Hf₂SrCaO₆ (Pmm2) / MACE-MPA-0 (machine-learned potential) / min. optical phonon freq. at Γ (imag. as negative) 65.69 cm^-1